First-principles data

rearranged form of amorphous HfO2 with F, then modified (O replaced by 2 F: 0.8 per nm²), recoil ejection of HfF from the surface, HfF launched outward along the surface normal with 16.41 eV, all its atoms at one velocity, 2 Hf-O and 5 Hf-F surface bonds, Hf 1.77 Å below the highest atom, 1.19 nm² cell at 0 K, single run, the outgoing fragment being the kicked atoms with any ligands still hanging on, minus any that broke away | r2SCAN molecular dynamics (remark: may be off, as the trajectory didn't conserve energy well; a learned potential made the glass) | restoring force acting on the outgoing fragment, t = 14.38 fs: 5.11 eV/Å | restoring force acting on the outgoing fragment, t = 26.65 fs: 6.67 eV/Å | restoring force acting on the outgoing fragment, t = 42.41 fs: 6.45 eV/Å | restoring force acting on the outgoing fragment, t = 62.38 fs: 3.72 eV/Å | restoring force acting on the outgoing fragment, t = 84.28 fs: 2.86 eV/Å | restoring force acting on the outgoing fragment, t = 110.31 fs: 1.19 eV/Å